[r2SCAN+rVV10 shifted to the HSE06 gap] C₆H₄BrNO (P2₁/c): refractive index n for 589 nm light polarised at 3° to the c axis = 1.57, refractive index along the b axis at 589 nm = 1.89, refractive index nearly perpendicular to (100) at a wavelength of 589 nm = 2.11
[r2SCAN shifted to the HSE06 gap] UCr₂Na₂Se₆ (C2/m): index of refraction at 589 nm almost perpendicular to the ab-plane = 2.42, refractive index along the b axis at 589 nm = 2.92, refractive index at 589 nm in a direction 3° from the a axis = 3.08
[r2SCAN+rVV10 shifted to the HSE06 gap] NpK₂I₆ (R3̄): no(589 nm) = 2.14, real part of the refractive index for E ∥ c at 589 nm = 2.15
[r2SCAN+rVV10 shifted to the HSE06 gap] PbSnTe2 (R-3m): no(589 nm) = 4.81, real part of the refractive index for E ∥ c at 589 nm = 4.79
[r2SCAN+rVV10 shifted to the HSE06 gap] C₆H₈N₄ (Pna2₁): real part of the refractive index for E ∥ a at 589 nm = 1.89, refractive index along the b axis at 589 nm = 3.44, real part of the refractive index for E ∥ c at 589 nm = 1.81
[r2SCAN shifted to the HSE06 gap] Sr2CdWO6 (P21/c): refractive index n for 589 nm light polarised at 8° to the c axis = 2.11, refractive index nearly perpendicular to (100) at a wavelength of 589 nm = 2.12, refractive index along the b axis at 589 nm = 2.13
[r2SCAN+rVV10 shifted to the HSE06 gap] C₁₁H₁₂ClNO₃ (P1̄): index of refraction at 46° to the b-axis for a wavelength of 589 nm = 1.60, index of refraction at 48° to the b-axis for a wavelength of 589 nm = 1.84, refractive index n for 589 nm light polarised at 34° to the c axis = 1.96
[r2SCAN shifted to the HSE06 gap] NbO₅As (Pna2₁): real part of the refractive index for E ∥ a at 589 nm = 1.93, refractive index along the b axis at 589 nm = 1.96, real part of the refractive index for E ∥ c at 589 nm = 2.03
[r2SCAN shifted to the HSE06 gap] IrCuBiO₆ (Pc): refractive index nearly perpendicular to (100) at a wavelength of 589 nm = 2.42, refractive index along the b axis at 589 nm = 3.16, refractive index n for 589 nm light polarised at 3° to the c axis = 3.76
[r2SCAN shifted to the HSE06 gap] NpMg₂NaO₆ (R3): no(589 nm) = 2.10, real part of the refractive index for E ∥ c at 589 nm = 2.07
[r2SCAN+rVV10 shifted to the HSE06 gap] C₁₀H₆Br₄Cl₂CuN₂ (C2/c): refractive index at 589 nm in a direction 14° from the a axis = 1.77, refractive index along the b axis at 589 nm = 1.94, refractive index n for 589 nm light polarised at 16° to the c axis = 1.96
[r2SCAN shifted to the HSE06 gap with spin–orbit coupling] AgBiOSe (P4/nmm): no(589 nm) = 4.04, real part of the refractive index for E ∥ c at 589 nm = 4.28
[r2SCAN+rVV10 shifted to the HSE06 gap] NpCuCsS₃ (Cmcm): real part of the refractive index for E ∥ a at 589 nm = 2.94, refractive index along the b axis at 589 nm = 2.30, real part of the refractive index for E ∥ c at 589 nm = 2.99
[r2SCAN shifted to the HSE06 gap] chalcopyrite copper gallium diselenide: no(589 nm) = 3.20, real part of the refractive index for E ∥ c at 589 nm = 3.13 [lab value: refractive index 2.743 (chalcopyrite, at 2000 nm, in the basal plane), refractive index 2.7192 (single crystal, at 6000 nm, along c)]
[r2SCAN shifted to the HSE06 gap] InCr5S8 (C2/m): refractive index at 589 nm in a direction 21° from the a axis = 3.40, refractive index n for 589 nm light polarised at 35° to the c axis = 3.56, refractive index along the b axis at 589 nm = 3.66
[r2SCAN+rVV10 shifted to the HSE06 gap] C₁₀H₈HgI₂N₂S₂ (C2/c): refractive index n for 589 nm light polarised at 25° to the c axis = 1.89, refractive index along the b axis at 589 nm = 1.90, refractive index at 589 nm in a direction 20° from the a axis = 2.19
[r2SCAN+rVV10 shifted to the HSE06 gap] InGdBa₃S₆ (R3̄c): no(589 nm) = 2.42, real part of the refractive index for E ∥ c at 589 nm = 2.53
[r2SCAN shifted to the HSE06 gap] TiBaNa₂O₄ (I4̄2m): no(589 nm) = 1.84, real part of the refractive index for E ∥ c at 589 nm = 1.85
[r2SCAN shifted to the HSE06 gap] PuAcLiO₅ (C2/c): refractive index along the b axis at 589 nm = 2.07, refractive index nearly perpendicular to (100) at a wavelength of 589 nm = 2.12, refractive index n for 589 nm light polarised at 5° to the c axis = 2.15
[r2SCAN+rVV10 shifted to the HSE06 gap] CoRb₅O₂Se (P4/mmm): no(589 nm) = 2.13, real part of the refractive index for E ∥ c at 589 nm = 1.82
[r2SCAN shifted to the HSE06 gap] K₂BiCO₇P (P2₁/m): refractive index along the b axis at 589 nm = 1.66, refractive index at 589 nm in a direction 29° from the a axis = 1.67, refractive index n for 589 nm light polarised at 31° to the c axis = 1.71
[r2SCAN shifted to the HSE06 gap] MoTeO₆ (R3̄): no(589 nm) = 2.61, real part of the refractive index for E ∥ c at 589 nm = 2.67
[r2SCAN shifted to the HSE06 gap with spin–orbit coupling] BiYO₂I₂ (P4mm): no(589 nm) = 2.78, real part of the refractive index for E ∥ c at 589 nm = 2.50
[r2SCAN+rVV10 shifted to the HSE06 gap] Cs2SnI2Cl4 (I4/mmm): no(589 nm) = 1.92, real part of the refractive index for E ∥ c at 589 nm = 2.10